Computed values

We ran r²SCAN+rVV10 on a free-standing (211) film of 5 cation layers cut from antipolar orthorhombic (Pbca) HfO2 (indexed on a 10.0 × 5.2 × 5.0 Å cell, with 4 H2O taken up on each face per 89 Å² cell) (remark: not checked against measurements; sensitive to the arrangement of H) and found that its mean cation–O bond length for 3-coordinate O on the lower-vacuum-level side is 2.13 Å, its mean Bader charge on O atoms coordinated by 3 cations on the lower-vacuum-level face is -1.32 e, its mean cation–O bond length for 4-coordinate O on the lower-vacuum-level side is 2.16 Å, its mean Bader charge on O atoms coordinated by 4 cations on the lower-vacuum-level face is -1.34 e, its average bond length of OH bonded to 1 cation on the surface with the lower vacuum level is 2.09 Å and its atoms-in-molecules (AIM) charge averaged over OH species bonded to 1 cation on the face with the lower-lying vacuum level is -0.69 e.